Relaxed structures from a DFT study of As on O's site at the perfect basal screw dislocation in ZnO (P63mc)

They can include metastable forms and reference structures, such as a clean host or a free molecule. Learned potentials proposed many of the starting structures, and made any amorphous part.

The defect in the perfect supercell (AsO287Zn288, charge +3, net moment 2.7 μB), relaxed in r2SCAN:
576
Lattice="16.8108 -15.6338 0 16.8108 15.6338 0 0 0 12.941" pbc="T T T"
O 18.644 -13.622 -0.001
Zn 14.939 -13.033 0
O 14.957 -11.063 0
Zn 13.084 -10.434 0.001
Zn 18.684 -10.411 -0.001
O 13.091 -8.459 0.001
O 18.685 -8.443 -0.001
Zn 9.366 -7.838 0.001
Zn 14.952 -7.815 0
O 9.364 -5.857 0
O 14.959 -5.842 0
O 20.549 -5.828 0
O 26.139 -5.841 0
Zn 7.505 -5.239 0.001
Zn 13.091 -5.222 0
Zn 18.682 -5.199 0
Zn 24.274 -5.207 0
Zn 3.735 -3.293 0.002
O 7.475 -3.251 0
O 29.869 -3.25 0.001
O 13.087 -3.245 -0.001
O 18.682 -3.224 0
O 24.273 -3.231 0.001
Zn 9.36 -2.632 -0.001
Zn 14.953 -2.61 -0.001
Zn 20.547 -2.593 0
Zn 26.14 -2.61 0.001
As 3.722 -0.795 -0.001
O 14.952 -0.632 -0.001
O 20.548 -0.616 0.001
O 26.144 -0.632 0.001
O 31.745 -0.646 0
Zn 18.682 0.01 0
Zn 24.279 0.005 0.001
Zn 29.861 -0.015 0.001
Zn 1.44 0.134 0
O 18.68 1.989 0
O 24.284 1.985 0.001
O 29.893 1.96 0.001
Zn 20.545 2.621 0
Zn 26.157 2.592 0.001
O 14.926 4.571 -0.001
O 20.545 4.606 0.001
O 26.165 4.571 0.001
Zn 18.676 5.222 0.001
Zn 24.299 5.186 0.001
O 13.055 7.174 -0.001
O 18.68 7.221 0
O 24.307 7.168 0.001
Zn 14.92 7.795 -0.001
Zn 20.545 7.833 0.001
O 14.926 9.777 0.001
O 20.544 9.893 0.002
Zn 18.575 10.28 0.001
Zn 13.053 10.403 0.001
O 18.616 12.303 0.001
Zn 14.918 13.001 0.001
O 15.882 -13.677 1.618
O 12.157 -11.065 1.619
O 17.751 -11.035 1.621
Zn 15.873 -10.413 1.618
Zn 21.476 -10.41 1.612
O 10.292 -8.46 1.62
O 15.887 -8.444 1.617
O 21.475 -8.443 1.614
Zn 12.16 -7.833 1.619
Zn 17.75 -7.808 1.615
Zn 23.342 -7.807 1.618
O 6.585 -5.875 1.623
O 12.163 -5.855 1.618
O 17.755 -5.834 1.616
O 23.342 -5.834 1.618
Zn 10.299 -5.235 1.619
Zn 15.887 -5.21 1.619
Zn 21.479 -5.198 1.618
Zn 27.07 -5.218 1.619
O 10.286 -3.255 1.615
O 15.886 -3.234 1.617
O 21.477 -3.223 1.617
O 27.07 -3.24 1.619
Zn 6.568 -2.654 1.63
Zn 12.157 -2.623 1.616
Zn 17.75 -2.598 1.617
Zn 23.344 -2.598 1.617
Zn 28.936 -2.623 1.62
O 0.869 -0.656 1.649
O 6.597 -0.656 1.647
O 12.153 -0.645 1.615
O 17.751 -0.621 1.617
O 23.346 -0.621 1.617
O 28.945 -0.644 1.62
Zn 10.295 -0.019 1.612
Zn 15.883 -0.002 1.617
Zn 21.48 0.011 1.617
Zn 27.076 -0.011 1.62
O 4.686 2.011 1.644
O 10.264 1.957 1.616
O 15.875 1.977 1.616
O 21.48 1.99 1.615
O 27.09 1.966 1.619
Zn 6.585 2.649 1.614
Zn 12.137 2.591 1.616
Zn 17.74 2.609 1.614
Zn 23.349 2.609 1.619
Zn 28.955 2.592 1.618
O 6.536 4.599 1.614
O 12.125 4.567 1.617
O 17.738 4.592 1.612
O 23.349 4.592 1.621
Zn 10.263 5.202 1.617
Zn 15.859 5.19 1.617
Zn 21.484 5.223 1.617
Zn 27.099 5.195 1.62
O 10.255 7.177 1.616
O 15.853 7.171 1.618
O 21.484 7.221 1.613
Zn 12.124 7.801 1.617
Zn 17.718 7.77 1.638
Zn 23.383 7.77 1.622
O 12.124 9.779 1.618
O 17.709 9.759 1.649
Zn 15.836 10.394 1.629
O 15.854 12.379 1.621
Zn 17.712 12.98 1.631
Zn 17.721 -12.985 1.659
O 4.706 -3.332 1.668
Zn 32.59 -0.012 1.656
Zn 21.536 10.279 1.702
Zn 4.88 0.131 1.963
O 18.683 -13.674 3.231
Zn 14.937 -13.036 3.243
O 14.957 -11.065 3.234
O 20.544 -11.035 3.237
Zn 13.085 -10.436 3.238
Zn 18.675 -10.397 3.245
O 13.093 -8.46 3.236
O 18.682 -8.433 3.236
O 24.27 -8.443 3.235
Zn 9.362 -7.84 3.24
Zn 14.955 -7.821 3.238
Zn 20.549 -7.804 3.233
O 9.367 -5.859 3.239
O 14.96 -5.845 3.236
O 20.55 -5.832 3.234
O 26.137 -5.845 3.235
Zn 13.092 -5.225 3.236
Zn 18.683 -5.204 3.235
Zn 24.274 -5.207 3.235
O 7.492 -3.256 3.244
O 29.865 -3.255 3.239
O 13.087 -3.247 3.233
O 18.682 -3.228 3.234
O 24.273 -3.231 3.235
Zn 9.37 -2.64 3.24
Zn 14.953 -2.611 3.234
Zn 20.546 -2.595 3.234
Zn 26.14 -2.611 3.237
O 9.379 -0.659 3.24
O 14.951 -0.634 3.233
O 20.548 -0.618 3.233
O 26.144 -0.633 3.237
Zn 13.085 -0.014 3.233
Zn 18.681 0.008 3.233
Zn 24.279 0 3.235
Zn 29.853 -0.016 3.248
O 7.465 1.955 3.232
O 13.068 1.964 3.233
O 18.678 1.988 3.232
O 24.284 1.979 3.233
O 29.89 1.96 3.236
Zn 9.347 2.598 3.236
Zn 14.936 2.593 3.234
Zn 20.547 2.61 3.233
Zn 26.156 2.593 3.236
O 9.325 4.569 3.233
O 14.929 4.571 3.236
O 20.549 4.594 3.232
O 26.163 4.571 3.236
Zn 7.469 5.222 3.243
Zn 13.061 5.194 3.234
Zn 18.671 5.187 3.24
Zn 24.296 5.191 3.242
O 13.054 7.172 3.235
O 18.669 7.169 3.244
O 24.302 7.172 3.245
Zn 9.33 7.814 3.234
Zn 14.92 7.793 3.239
O 14.917 9.774 3.244
Zn 13.048 10.4 3.24
O 18.68 12.383 3.229
Zn 14.916 12.992 3.248
Zn 7.509 -5.241 3.253
Zn 3.735 -2.655 3.255
O 3.732 -0.656 3.285
O 31.723 -0.66 3.262
Zn 1.85 -0.009 3.251
Zn 7.554 -0.013 3.288
Zn 3.712 2.649 3.271
Zn 20.535 7.768 3.257
O 20.528 9.758 3.268
Zn 18.663 10.393 3.25
O 0.926 -0.655 4.849
O 17.752 -0.624 4.85
O 4.668 1.955 4.849
O 6.53 4.571 4.85
O 15.883 -13.679 4.851
Zn 17.74 -13.037 4.861
O 12.156 -11.067 4.854
O 17.754 -11.066 4.852
Zn 15.883 -10.43 4.855
Zn 21.483 -10.407 4.859
O 10.294 -8.462 4.856
O 15.89 -8.456 4.853
O 21.476 -8.439 4.853
Zn 12.161 -7.835 4.855
Zn 17.749 -7.808 4.856
Zn 23.344 -7.808 4.854
O 6.546 -5.856 4.854
O 12.164 -5.857 4.854
O 17.755 -5.835 4.854
O 23.342 -5.835 4.853
Zn 10.3 -5.236 4.859
Zn 15.887 -5.212 4.853
Zn 21.478 -5.201 4.853
Zn 27.067 -5.222 4.855
O 4.681 -3.258 4.858
O 10.294 -3.257 4.857
O 15.886 -3.236 4.851
O 21.476 -3.225 4.852
O 27.069 -3.245 4.855
Zn 6.553 -2.638 4.859
Zn 12.162 -2.625 4.854
Zn 17.75 -2.601 4.851
Zn 23.343 -2.601 4.852
Zn 28.935 -2.625 4.858
O 6.539 -0.649 4.851
O 12.161 -0.646 4.854
O 23.345 -0.624 4.852
O 28.936 -0.647 4.862
Zn 4.682 -0.013 4.918
Zn 10.306 -0.018 4.864
Zn 15.883 -0.006 4.851
Zn 21.479 0.005 4.852
Zn 27.072 -0.01 4.857
Zn 32.674 -0.021 4.863
O 10.267 1.957 4.852
O 15.872 1.971 4.851
O 21.48 1.984 4.851
O 27.088 1.967 4.854
Zn 6.541 2.603 4.854
Zn 12.139 2.591 4.851
Zn 17.739 2.596 4.853
Zn 23.351 2.597 4.854
Zn 28.954 2.591 4.856
O 12.126 4.567 4.851
O 17.735 4.575 4.856
O 23.355 4.576 4.856
Zn 10.263 5.2 4.852
Zn 15.865 5.194 4.853
Zn 21.488 5.191 4.859
Zn 27.099 5.194 4.855
O 10.254 7.175 4.851
O 15.862 7.174 4.853
O 21.492 7.173 4.86
Zn 12.123 7.799 4.853
Zn 17.728 7.793 4.86
Zn 23.361 7.793 4.857
O 12.12 9.776 4.856
O 17.728 9.776 4.858
Zn 15.856 10.393 4.858
Zn 21.491 10.389 4.871
O 15.87 12.375 4.854
Zn 17.731 12.996 4.857
O 18.685 -13.681 6.47
Zn 14.944 -13.044 6.471
O 14.957 -11.07 6.471
O 20.549 -11.061 6.469
Zn 13.088 -10.438 6.471
Zn 18.68 -10.421 6.47
O 13.094 -8.462 6.471
O 24.269 -8.453 6.469
O 18.683 -8.45 6.47
Zn 9.358 -7.84 6.471
Zn 14.957 -7.826 6.47
Zn 20.544 -7.804 6.469
O 9.354 -5.859 6.471
O 14.963 -5.85 6.47
O 20.548 -5.832 6.47
O 26.134 -5.849 6.471
Zn 7.491 -5.239 6.471
Zn 13.096 -5.227 6.471
Zn 18.683 -5.2 6.471
Zn 24.273 -5.207 6.471
O 7.487 -3.255 6.47
O 29.875 -3.254 6.471
O 13.093 -3.25 6.47
O 18.681 -3.225 6.47
O 24.27 -3.232 6.471
Zn 3.729 -2.655 6.472
Zn 9.36 -2.633 6.47
Zn 14.957 -2.613 6.47
Zn 20.547 -2.597 6.47
Zn 26.139 -2.613 6.471
O 3.71 -0.67 6.469
O 9.348 -0.651 6.468
O 31.745 -0.654 6.471
O 14.957 -0.636 6.47
O 20.549 -0.62 6.471
O 26.14 -0.636 6.472
Zn 1.843 -0.022 6.47
Zn 7.494 -0.019 6.468
Zn 13.094 -0.012 6.469
Zn 18.68 -0.002 6.471
Zn 24.275 -0.004 6.472
Zn 29.876 -0.019 6.471
O 7.464 1.955 6.468
O 13.07 1.965 6.468
O 18.676 1.977 6.47
O 24.285 1.974 6.471
O 29.892 1.958 6.471
Zn 3.733 2.607 6.468
Zn 9.338 2.593 6.468
Zn 14.938 2.594 6.469
Zn 20.544 2.598 6.471
Zn 26.153 2.594 6.471
O 9.326 4.566 6.468
O 14.93 4.572 6.47
O 20.543 4.578 6.472
O 26.162 4.572 6.472
Zn 7.466 5.208 6.468
Zn 13.062 5.193 6.469
Zn 18.673 5.196 6.471
Zn 24.295 5.196 6.472
O 13.057 7.171 6.47
O 18.675 7.177 6.471
O 24.298 7.176 6.471
Zn 9.327 7.809 6.469
Zn 14.923 7.793 6.47
Zn 20.544 7.79 6.471
O 14.922 9.773 6.471
O 20.538 9.775 6.472
Zn 13.055 10.401 6.471
Zn 18.667 10.39 6.471
O 18.673 12.374 6.471
Zn 14.929 13 6.471
Zn 4.682 -0.013 8.02
O 15.883 -13.679 8.09
Zn 17.74 -13.038 8.078
O 12.156 -11.067 8.089
O 17.754 -11.066 8.088
Zn 15.883 -10.43 8.087
Zn 21.483 -10.407 8.079
O 10.294 -8.462 8.087
O 15.89 -8.456 8.088
O 21.477 -8.439 8.085
Zn 12.161 -7.835 8.087
Zn 17.749 -7.808 8.083
Zn 23.344 -7.807 8.083
O 6.546 -5.856 8.088
O 12.164 -5.857 8.087
O 17.755 -5.835 8.087
O 23.342 -5.835 8.088
Zn 10.3 -5.236 8.083
Zn 15.887 -5.212 8.088
Zn 21.478 -5.201 8.088
Zn 27.067 -5.222 8.087
O 4.681 -3.258 8.085
O 10.293 -3.257 8.082
O 15.886 -3.236 8.089
O 21.476 -3.225 8.089
O 27.069 -3.245 8.088
Zn 6.553 -2.638 8.082
Zn 12.162 -2.625 8.085
Zn 17.75 -2.601 8.09
Zn 23.343 -2.601 8.089
Zn 28.935 -2.625 8.085
O 0.926 -0.656 8.091
O 6.539 -0.649 8.086
O 12.161 -0.646 8.084
O 17.752 -0.624 8.091
O 23.345 -0.624 8.091
O 28.936 -0.647 8.081
Zn 10.306 -0.018 8.074
Zn 15.883 -0.006 8.089
Zn 21.479 0.005 8.091
Zn 27.072 -0.01 8.086
Zn 32.674 -0.021 8.079
O 4.669 1.955 8.088
O 10.267 1.957 8.084
O 15.872 1.971 8.087
O 21.48 1.984 8.091
O 27.088 1.967 8.089
Zn 6.541 2.603 8.082
Zn 12.139 2.592 8.085
Zn 17.739 2.596 8.086
Zn 23.351 2.597 8.088
Zn 28.954 2.591 8.086
O 6.53 4.571 8.087
O 12.126 4.567 8.086
O 17.735 4.575 8.086
O 23.355 4.576 8.087
Zn 10.263 5.2 8.085
Zn 15.865 5.194 8.087
Zn 21.488 5.191 8.085
Zn 27.099 5.194 8.089
O 10.254 7.175 8.086
O 15.863 7.174 8.087
O 21.492 7.173 8.083
Zn 12.123 7.799 8.085
Zn 17.728 7.793 8.082
Zn 23.361 7.793 8.085
O 12.12 9.776 8.086
O 17.728 9.776 8.085
Zn 15.856 10.393 8.084
Zn 21.491 10.39 8.072
O 15.87 12.375 8.089
Zn 17.732 12.996 8.085
O 18.684 -13.674 9.709
Zn 14.937 -13.036 9.698
O 14.957 -11.065 9.707
O 20.544 -11.034 9.701
Zn 13.085 -10.436 9.705
Zn 18.675 -10.397 9.694
O 13.093 -8.46 9.706
O 18.682 -8.433 9.704
O 24.27 -8.443 9.702
Zn 9.362 -7.84 9.703
Zn 14.955 -7.821 9.702
Zn 20.549 -7.804 9.704
O 9.367 -5.859 9.702
O 14.96 -5.845 9.705
O 20.55 -5.832 9.706
O 26.137 -5.845 9.706
Zn 7.508 -5.241 9.69
Zn 13.092 -5.225 9.705
Zn 18.683 -5.204 9.706
Zn 24.274 -5.207 9.706
O 7.491 -3.256 9.697
O 29.865 -3.255 9.705
O 13.087 -3.247 9.706
O 18.682 -3.228 9.707
O 24.273 -3.231 9.707
Zn 3.736 -2.654 9.688
Zn 9.37 -2.64 9.7
Zn 14.953 -2.611 9.706
Zn 20.546 -2.595 9.707
Zn 26.14 -2.611 9.705
O 3.733 -0.656 9.654
O 9.379 -0.658 9.697
O 31.722 -0.66 9.68
O 14.951 -0.634 9.707
O 20.548 -0.618 9.709
O 26.144 -0.633 9.707
Zn 1.851 -0.009 9.689
Zn 7.555 -0.013 9.65
Zn 13.085 -0.014 9.706
Zn 18.681 0.008 9.708
Zn 24.279 0 9.708
Zn 29.852 -0.016 9.695
O 7.466 1.955 9.704
O 13.068 1.964 9.704
O 18.678 1.988 9.708
O 24.284 1.979 9.709
O 29.89 1.96 9.706
Zn 3.712 2.65 9.666
Zn 9.347 2.598 9.699
Zn 14.936 2.593 9.704
Zn 20.547 2.61 9.708
Zn 26.155 2.593 9.707
O 9.325 4.569 9.704
O 14.929 4.571 9.704
O 20.549 4.594 9.712
O 26.163 4.572 9.707
Zn 7.469 5.223 9.694
Zn 13.061 5.194 9.704
Zn 18.671 5.187 9.702
Zn 24.296 5.191 9.702
O 13.054 7.172 9.704
O 18.669 7.169 9.698
O 24.302 7.172 9.698
Zn 9.33 7.814 9.704
Zn 14.92 7.793 9.701
Zn 20.535 7.769 9.686
O 14.917 9.774 9.699
O 20.528 9.758 9.676
Zn 13.048 10.4 9.702
Zn 18.663 10.393 9.693
O 18.681 12.383 9.714
Zn 14.917 12.992 9.695
Zn 4.881 0.131 10.974
Zn 21.535 10.279 11.242
O 15.882 -13.678 11.323
Zn 17.721 -12.985 11.28
O 12.157 -11.066 11.324
O 17.751 -11.035 11.318
Zn 15.873 -10.413 11.323
Zn 21.476 -10.41 11.326
O 10.293 -8.46 11.323
O 15.887 -8.444 11.324
O 21.475 -8.443 11.324
Zn 12.16 -7.833 11.322
Zn 17.75 -7.807 11.324
Zn 23.342 -7.807 11.319
O 6.585 -5.875 11.319
O 12.163 -5.855 11.323
O 17.755 -5.834 11.324
O 23.342 -5.834 11.323
Zn 10.299 -5.235 11.322
Zn 15.887 -5.21 11.323
Zn 21.479 -5.198 11.323
Zn 27.07 -5.218 11.323
O 4.705 -3.332 11.275
O 10.286 -3.255 11.325
O 15.886 -3.234 11.323
O 21.477 -3.223 11.324
O 27.07 -3.24 11.324
Zn 6.568 -2.654 11.311
Zn 12.157 -2.623 11.322
Zn 17.75 -2.598 11.323
Zn 23.344 -2.598 11.324
Zn 28.936 -2.623 11.322
O 0.869 -0.655 11.291
O 6.597 -0.656 11.29
O 12.153 -0.645 11.323
O 17.751 -0.621 11.325
O 23.346 -0.621 11.326
O 28.945 -0.644 11.323
Zn 10.295 -0.019 11.325
Zn 15.883 -0.002 11.323
Zn 21.48 0.011 11.326
Zn 27.076 -0.011 11.324
Zn 32.589 -0.012 11.286
O 4.686 2.012 11.293
O 10.264 1.958 11.319
O 15.875 1.977 11.322
O 21.48 1.99 11.327
O 27.09 1.966 11.324
Zn 6.585 2.65 11.32
Zn 12.138 2.591 11.32
Zn 17.74 2.609 11.326
Zn 23.349 2.609 11.323
Zn 28.955 2.592 11.323
O 6.536 4.6 11.323
O 12.126 4.567 11.322
O 17.738 4.592 11.33
O 23.348 4.592 11.323
Zn 10.263 5.202 11.321
Zn 15.859 5.19 11.323
Zn 21.484 5.222 11.326
Zn 27.099 5.195 11.324
O 10.255 7.177 11.322
O 15.854 7.171 11.322
O 21.484 7.221 11.33
Zn 12.124 7.801 11.321
Zn 17.718 7.77 11.304
Zn 23.383 7.77 11.321
O 12.124 9.779 11.324
O 17.71 9.759 11.294
Zn 15.836 10.395 11.314
O 15.855 12.379 11.322
Zn 17.713 12.981 11.313
O 20.547 -11.077 12.939
O 24.272 -8.434 12.939
Zn 20.547 -7.799 12.939
O 9.347 -0.65 12.939
Zn 7.503 -0.008 12.939
Zn 13.087 -0.013 12.94
O 7.463 1.961 12.938
O 13.067 1.964 12.939
Zn 3.734 2.594 12.939
Zn 9.349 2.596 12.938
Zn 14.935 2.593 12.939
O 9.326 4.568 12.939
Zn 7.476 5.235 12.939
Zn 13.059 5.195 12.94
Zn 9.333 7.819 12.939
